DFT results

r2SCAN meta-GGA run on Mg2MoO4(SeO3) [P21] finished: vibrational free energy at 50 K = 72 meV per atom, vibrational free energy at 100 K = 71 meV per atom, vibrational free energy at 200 K = 61 meV per atom, vibrational free energy at 298 K = 44 meV per atom, vibrational free energy at 600 K = -43 meV per atom, vibrational free energy at 1000 K = -211 meV per atom
r2SCAN meta-GGA run on Mg3MoO6 [R3] finished: vibrational free energy at 50 K = 73 meV per atom, vibrational free energy at 100 K = 73 meV per atom, vibrational free energy at 200 K = 66 meV per atom, vibrational free energy at 298 K = 54 meV per atom, vibrational free energy at 600 K = -20 meV per atom, vibrational free energy at 1000 K = -173 meV per atom
r2SCAN+rVV10 run on ZrSeS2 [P21/m] finished: vibrational free energy at 50 K = 39 meV per atom, vibrational free energy at 100 K = 36 meV per atom, vibrational free energy at 200 K = 21 meV per atom, vibrational free energy at 298 K = -5 meV per atom, vibrational free energy at 600 K = -125 meV per atom, vibrational free energy at 1000 K = -342 meV per atom
r2SCAN meta-GGA run on LiCoC4O4 [P-43m] finished: vibrational free energy at 50 K = 99 meV per atom, vibrational free energy at 100 K = 94 meV per atom, vibrational free energy at 200 K = 78 meV per atom, vibrational free energy at 298 K = 56 meV per atom, vibrational free energy at 600 K = -45 meV per atom, vibrational free energy at 1000 K = -229 meV per atom
r2SCAN meta-GGA run on Cu2InAlSe3S [P1] finished: vibrational free energy at 50 K = 32 meV per atom, vibrational free energy at 100 K = 27 meV per atom, vibrational free energy at 200 K = 6 meV per atom, vibrational free energy at 298 K = -25 meV per atom, vibrational free energy at 600 K = -163 meV per atom, vibrational free energy at 1000 K = -405 meV per atom
r2SCAN+U run on ZrMoO4 [C2/m] finished: vibrational free energy at 50 K = 67 meV per atom, vibrational free energy at 100 K = 66 meV per atom, vibrational free energy at 200 K = 58 meV per atom, vibrational free energy at 298 K = 43 meV per atom, vibrational free energy at 600 K = -40 meV per atom, vibrational free energy at 1000 K = -204 meV per atom
r2SCAN meta-GGA run on BeAl2SiN4 [I-42m] finished: vibrational free energy at 50 K = 107 meV per atom, vibrational free energy at 100 K = 106 meV per atom, vibrational free energy at 200 K = 104 meV per atom, vibrational free energy at 298 K = 98 meV per atom, vibrational free energy at 600 K = 50 meV per atom, vibrational free energy at 1000 K = -63 meV per atom
r2SCAN meta-GGA run on beta-MgPd3 [Pm-3m] finished: vibrational free energy at 50 K = 29 meV per atom, vibrational free energy at 100 K = 25 meV per atom, vibrational free energy at 200 K = 5 meV per atom, vibrational free energy at 298 K = -27 meV per atom, vibrational free energy at 600 K = -165 meV per atom, vibrational free energy at 1000 K = -409 meV per atom
r2SCAN+U+rVV10 run on ZnCr2F12 [P-1] finished: vibrational free energy at 50 K = 60 meV per atom, vibrational free energy at 100 K = 58 meV per atom, vibrational free energy at 200 K = 46 meV per atom, vibrational free energy at 298 K = 26 meV per atom, vibrational free energy at 600 K = -73 meV per atom, vibrational free energy at 1000 K = -259 meV per atom
r2SCAN+rVV10 run on RbYTe2 [P63/mmc] finished: vibrational free energy at 50 K = 17 meV per atom, vibrational free energy at 100 K = 9 meV per atom, vibrational free energy at 200 K = -21 meV per atom, vibrational free energy at 298 K = -63 meV per atom, vibrational free energy at 600 K = -236 meV per atom, vibrational free energy at 1000 K = -526 meV per atom
r2SCAN meta-GGA run on Si(SeO3)2 [P21/c] finished: vibrational free energy at 50 K = 83 meV per atom, vibrational free energy at 100 K = 82 meV per atom, vibrational free energy at 200 K = 75 meV per atom, vibrational free energy at 298 K = 62 meV per atom, vibrational free energy at 600 K = -10 meV per atom, vibrational free energy at 1000 K = -159 meV per atom
r2SCAN+U+rVV10 run on NiRh2F12 [P-1] finished: vibrational free energy at 50 K = 58 meV per atom, vibrational free energy at 100 K = 56 meV per atom, vibrational free energy at 200 K = 45 meV per atom, vibrational free energy at 298 K = 25 meV per atom, vibrational free energy at 600 K = -73 meV per atom, vibrational free energy at 1000 K = -259 meV per atom
r2SCAN meta-GGA run on Ta4Co2N [Fd-3m] finished: vibrational free energy at 50 K = 40 meV per atom, vibrational free energy at 100 K = 37 meV per atom, vibrational free energy at 200 K = 21 meV per atom, vibrational free energy at 298 K = -5 meV per atom, vibrational free energy at 600 K = -126 meV per atom, vibrational free energy at 1000 K = -345 meV per atom
r2SCAN meta-GGA run on alpha-Si3N4 finished: vibrational free energy at 50 K = 116 meV per atom, vibrational free energy at 100 K = 116 meV per atom, vibrational free energy at 200 K = 113 meV per atom, vibrational free energy at 298 K = 107 meV per atom, vibrational free energy at 600 K = 60 meV per atom, vibrational free energy at 1000 K = -49 meV per atom
r2SCAN meta-GGA run on ZnGaPS [R3m] finished: vibrational free energy at 50 K = 43 meV per atom, vibrational free energy at 100 K = 40 meV per atom, vibrational free energy at 200 K = 26 meV per atom, vibrational free energy at 298 K = 2 meV per atom, vibrational free energy at 600 K = -113 meV per atom, vibrational free energy at 1000 K = -322 meV per atom
r2SCAN+U run on K2Mn3V2O8(CO3) [P63/m] finished: vibrational free energy at 50 K = 73 meV per atom, vibrational free energy at 100 K = 71 meV per atom, vibrational free energy at 200 K = 61 meV per atom, vibrational free energy at 298 K = 42 meV per atom, vibrational free energy at 600 K = -48 meV per atom, vibrational free energy at 1000 K = -222 meV per atom
r2SCAN+rVV10 run on BaSn2S3 [P21/m] finished: vibrational free energy at 50 K = 26 meV per atom, vibrational free energy at 100 K = 21 meV per atom, vibrational free energy at 200 K = -3 meV per atom, vibrational free energy at 298 K = -37 meV per atom, vibrational free energy at 600 K = -187 meV per atom, vibrational free energy at 1000 K = -445 meV per atom
r2SCAN meta-GGA run on CaPdSi [P21/c] finished: vibrational free energy at 50 K = 34 meV per atom, vibrational free energy at 100 K = 30 meV per atom, vibrational free energy at 200 K = 13 meV per atom, vibrational free energy at 298 K = -16 meV per atom, vibrational free energy at 600 K = -144 meV per atom, vibrational free energy at 1000 K = -374 meV per atom
r2SCAN+rVV10 run on CrW2Se2S4 [R3m] finished: vibrational free energy at 50 K = 47 meV per atom, vibrational free energy at 100 K = 45 meV per atom, vibrational free energy at 200 K = 32 meV per atom, vibrational free energy at 298 K = 11 meV per atom, vibrational free energy at 600 K = -95 meV per atom, vibrational free energy at 1000 K = -294 meV per atom
r2SCAN meta-GGA run on NaBiO2 [C2/c] finished: vibrational free energy at 50 K = 44 meV per atom, vibrational free energy at 100 K = 40 meV per atom, vibrational free energy at 200 K = 23 meV per atom, vibrational free energy at 298 K = -3 meV per atom, vibrational free energy at 600 K = -122 meV per atom, vibrational free energy at 1000 K = -339 meV per atom
r2SCAN meta-GGA run on Ir2S3 [Pbcn] finished: vibrational free energy at 50 K = 52 meV per atom, vibrational free energy at 100 K = 50 meV per atom, vibrational free energy at 200 K = 39 meV per atom, vibrational free energy at 298 K = 20 meV per atom, vibrational free energy at 600 K = -79 meV per atom, vibrational free energy at 1000 K = -267 meV per atom
r2SCAN+rVV10 run on VSbSe3 [Pnma] finished: vibrational free energy at 50 K = 28 meV per atom, vibrational free energy at 100 K = 23 meV per atom, vibrational free energy at 200 K = 1 meV per atom, vibrational free energy at 298 K = -32 meV per atom, vibrational free energy at 600 K = -175 meV per atom, vibrational free energy at 1000 K = -425 meV per atom
r2SCAN meta-GGA run on Nd2SnS5 [Pbam] finished: vibrational free energy at 50 K = 35 meV per atom, vibrational free energy at 100 K = 31 meV per atom, vibrational free energy at 200 K = 14 meV per atom, vibrational free energy at 298 K = -14 meV per atom, vibrational free energy at 600 K = -141 meV per atom, vibrational free energy at 1000 K = -369 meV per atom
r2SCAN+U run on CaMnF6 [R-3] finished: vibrational free energy at 50 K = 57 meV per atom, vibrational free energy at 100 K = 55 meV per atom, vibrational free energy at 200 K = 42 meV per atom, vibrational free energy at 298 K = 22 meV per atom, vibrational free energy at 600 K = -79 meV per atom, vibrational free energy at 1000 K = -269 meV per atom